With PBE, we obtain for orthorhombic Mo1 N2 Si1 Ta2 (space group Amm2, #38) a calculated electronic band gap of 0.00 eV.